Formula, Space group, Case, Theory, Remark, Result, observed
In₄AlP₄Sb, I4̄m2, -, DFT-PBEsol, -, a-axis lattice constant 4.185 Å; cell parameter along the c axis 29.57 Å; mass per unit volume 4.693 g cm⁻³; ⟨d_NN⟩ 2.532 Å; closest atom–atom distance 2.420 Å, -
TaNb₂Mo₃, Pmma, "neutral antisite Nb on the Ta sublattice (Nb_Ta), relative to the pure elements, supercell of 24 atoms", r²SCAN-L, doubtful: it includes the strain energy of another functional's geometry, formation enthalpy 0.0 eV, -
Ni₃Si₄ (112̄0) surface, R3̄m, 9.0 Å thick film, MVS, -, theoretical band gap 0.0 eV, -
Heusler FeCo₂Ga, -, "Mo substituting for Fe (Mo_Fe), 1 out of 8", DFT-r2SCAN, -, substitution energy 0.8 eV, -
Mn4CrO8, C2/m, "Zn substituting for Mn (site 2 of 3), 1 in 8", DFT-HSE06, not the ground state; doubtful: it includes the strain energy of another functional's geometry, substitution energy 1.1 eV, -
Cu₃Sn, P6₃/mmc, "Pd substituting for Cu (Pd_Cu), 1 out of 18", DFT (LDA), doubtful: it includes the strain energy of another functional's geometry, substitution energy -0.8 eV, -
B-V2O5, C2/c, "Rh substituting for V, 1 in 8", DFT-r2SCAN, -, theoretical widest band gap in the vicinity of the Fermi level 0.687 eV; theoretical occupied-unoccupied gap 0.291 eV, undoped V2O5 (Pmmn): band gap = 2.3 eV
LaAg₆Al₆, C2/m, "neutral La interstitial (Laᵢ), relative to the pure elements, supercell of 26 atoms", PET-OMAD-S (machine-learned potential), -, formation enthalpy 2.7 eV, -
fluorite-type PtSn₂, -, "Nb substituting for Sn (Nb_Sn), 1 out of 16", DFT-PBEsol, doubtful, substitution energy 0.4 eV, -
Ge5S2SeTe2, P1, "neutral Ge-on-Se antisite, 50-atom cell, from the pure elements", DFT-PBEsol, doubtful, formation enthalpy 1.3 eV, -
CsZnAs, P6₃/mmc, "neutral antisite Zn on the As sublattice (Zn_As), 24-site supercell", BEEF-vdW, "doubtful: the moment doesn't fit the electron count, so bands are partly filled on this k-mesh", net spin magnetic moment per cell 1.101 μ_B; maximum spin magnetic moment on a single atom 0.080 μ_B, -
HfTiSe₄, -, 2D slab, DFT-PBEsol, -, WF 5.3 eV, -
PdPt₃Te₈, R3̄, -, HLE17, -, theoretical band gap 0.0 eV, -
monoclinic HfO₂ (100) surface, P2₁/c, 15.1 Å thick film, DFT-HSE06, -, surface energy σ 1.8 J/m², -
Mn₄FeNi₃Ge₄, Imm2, -, DFT-HSE06, doubtful: it includes the strain energy of another functional's geometry, formation energy per atom -0.1 eV per atom, -
Zr₄N (110) surface, Cmce, 8.4 Å thick film, DFT (LDA), doubtful: it includes the strain energy of another functional's geometry, surface energy σ 2.5 J/m², -
NbSi7N8O4, P1, middle pair, PBEsol+SOC, -, net spin magnetic moment per cell 1.996 μ_B; maximum spin magnetic moment on a single atom 0.703 μ_B; largest orbital moment magnitude on any atom 0.026 μ_B, -
Ta3NbC5, Cm, -, DFT (LDA), doubtful: it includes the strain energy of another functional's geometry, formation energy per atom -0.1 eV per atom, -
Sr4Ti4O11, Pmm2, "neutral O vacancy (site 5 of 5), 38-atom cell", DFT-PBEsol, doubtful, net spin magnetic moment per cell 2.613 μ_B, -
Ag₃Ga₂AlSeS₅, P1, -, PET-OMat-S+D3(BJ) (machine-learned potential), -, formation energy per atom -0.6 eV per atom, -
CuRhSiS4, Imma, "Pb substituting for Rh, 1 in 4", DFT-PBEsol, -, substitution energy 2.8 eV, -
InGa₄N₅, P1, -, DFT (LDA), -, theoretical band gap 1.1 eV, "In0.20Ga0.80N (alloy, P63mc): band gap = 2.4 eV (film, 298 K, n-type, corrected for Fermi energy using interpolated electron mass, resonant Raman scattering)"
Zr₃S₃Se₂Te, Cm, "2D slab, layer count 2", r²SCAN+D3(BJ), -, theoretical E_g (direct) 0.408 eV, -
LaGaAl3, I4mm, "neutral Al vacancy (4-fold site), 45-atom cell", DFT-r2SCAN, -, average DOS within approximately ±0.4 eV of the Fermi level 0.444 states/eV per atom, -
AgNiSO₄F, P1̄, "neutral antisite Ni on the S sublattice (Ni_S), 32-site supercell", DFT-r2SCAN, -, maximum spin magnetic moment on a single atom 1.753 μ_B, -
Sr₂Ca₂MgCdP₄, Cm, -, DFT-PBEsol, -, K_0 49 GPa, -
Mn₂Pt₉Pd, P4/mmm, "neutral Pd-site vacancy (V_Pd), 48-site supercell", BEEF-vdW, doubtful, net spin magnetic moment per cell 36.76 μ_B, -
Ti₂Sn₃Se₁₀, C2/m, "2D slab, 1 ML", HSE06+D3(BJ), -, theoretical band gap 0.0 eV, -
K2Li2SnTe4, Fmm2, "(110) surface, 13.0 Å film", DFT-r2SCAN, -, conduction band minimum below the vacuum level 4.1 eV, -
CaRuO₃, P6₃22, "Y substituting for Ca (Y_Ca), 1 out of 6", DFT-r2SCAN, -, average DOS within approximately ±0.4 eV of the Fermi level 0.565 states/eV per atom, -
InGaAl₂P₄, P222₁, -, DFT-HSE06, -, theoretical widest band gap in the vicinity of the Fermi level 2.191 eV; theoretical occupied-unoccupied gap 2.191 eV, -
BaIr₂Sn₂, Fddd, -, DFT-HSE06, -, average DOS within approximately ±0.2 eV of the Fermi level 0.450 states/eV per atom, -